Simulation summary

[HSE] Sr4InGa5Si2 (space group Imm2), on the lattice of Ba4InGa5Si2: electronic density of states near the Fermi level (within about 0.4 eV) = 0.299 states/eV per atom
[HSE] Mn2NiPt9 (space group P-3m1): electronic density of states near the Fermi level (within about 0.4 eV) = 0.585 states/eV per atom, spin polarisation near the Fermi level = -6.29 %, largest atomic spin magnetic moment = 4.353 μB
[rev-vdW-DF2] Ti4TaV3C4 (space group R3m): electronic density of states near the Fermi level (within about 0.4 eV) = 0.819 states/eV per atom
[r²SCAN] Nb2Co3Ni3 (space group C222): electronic density of states near the Fermi level (within about 0.4 eV) = 0.656 states/eV per atom, spin polarisation near the Fermi level = -37.96 %, Γ-point frequency of the computational cell's topmost phonon branch = 263.9 cm^-1, largest atomic spin magnetic moment = 1.502 μB, mixing energy relative to NbCo3 and NbNi3 in the I4/mmm structure = 0.033 meV/atom
[r2SCAN+rVV10] NiO (space group P42/mmc): electronic density of states near the Fermi level (within about 0.4 eV) = 0.379 states/eV per atom
[HISS] ordered Ba2.5Ca1.5Cd (space group P1): electronic density of states near the Fermi level (within about 0.4 eV) = 1.020 states/eV per atom, mixing energy relative to Ca4Cd and Ba4Cd in the I4/m structure = 25.42 meV/atom
[r2SCAN+D3(BJ)] Mg2Hg4S3Se3 (space group P2/m): electronic density of states near the Fermi level (within about 0.4 eV) = 0.218 states/eV per atom
[DFT-LDA] LaNi2AsN (space group Cmcm): electronic density of states near the Fermi level (within about 0.4 eV) = 0.693 states/eV per atom